First-principles data

According to r²SCAN, Mg<sub>5</sub>B<sub>4</sub> (space group #191) has an energy of formation of -0.03 eV per atom.
According to r²SCAN, Ti<sub>7</sub>Ge (space group #59) has an energy of formation of -0.21 eV per atom.
According to r²SCAN, Ba<sub>2</sub>PdO<sub>3</sub> (space group #71) has an energy of formation of -2.20 eV per atom.
At the r²SCAN level, NiPd<sub>6</sub>In (space group #225) shows an energy of formation of -0.19 eV per atom.
According to r²SCAN+U, MoO(PO<sub>4</sub>) (space group #85) has an energy of formation of -2.25 eV per atom.
According to r²SCAN, Fe7Co8Sn (space group R-3m) has an energy of formation of -0.17 eV per atom.
According to r²SCAN+U, Fe<sub>3</sub>Cr<sub>2</sub>O<sub>6</sub> (space group #2) has an energy of formation of -1.80 eV per atom.
According to r²SCAN+rVV10, LaSbO<sub>4</sub> (lanthanum orthoantimonate) (space group #14) has an energy of formation of -2.63 eV per atom.
According to r²SCAN+rVV10, (O<sub>2</sub>)<sub>6</sub>Al<sub>12</sub>(F<sub>2</sub>)F<sub>46</sub> (space group #2) has an energy of formation of -2.63 eV per atom.
According to r²SCAN+rVV10, YPSe<sub>3</sub> (space group #4) has an energy of formation of -1.13 eV per atom.
According to r²SCAN, V2ZnSi3 (space group C2) has an energy of formation of -0.34 eV per atom.
According to r²SCAN, WReFe<sub>2</sub>Pt<sub>4</sub> (space group #123) has an energy of formation of -0.14 eV per atom.